P42/nmc tetragonal Hf0.75Zr0.25O2 containing 6.25% germanium on the metal sites, unstressed, disorder represented by a single Hf23Zr7Ge2O64 quasirandom cell; r2SCAN+rVV10 (remark: the tetragonal cell is distorted, and is tetragonal only on average; the cell is held, and may deform if free); effective polar phonon frequency: 198 cm-1